DFT results

Pd<sub>3</sub>PtS<sub>4</sub> (101) surface (P4<sub>2</sub>/m), outermost layer Pd, subsurface 2 S / r²SCAN / tensile surface stress averaged over directions 0.2 N/m
Ti<sub>3</sub>Pd<sub>5</sub> (100) surface (P4/mmm), outermost layer half a layer of Ti<sub>2</sub>Pd<sub>2</sub>, subsurface TiPd<sub>3</sub> / r²SCAN / tensile surface stress averaged over directions 1.4 N/m
Cu<sub>2</sub>MgSnS<sub>4</sub> (001) surface (I-42m), outermost layer half a layer of Cu, subsurface 2 S / r²SCAN / tensile surface stress averaged over directions -0.1 N/m
Ca<sub>2</sub>MnPt<sub>3</sub> (0001) surface (R-3m), outermost layer half a layer of Mn, subsurface Ca / r²SCAN / tensile surface stress averaged over directions 2.1 N/m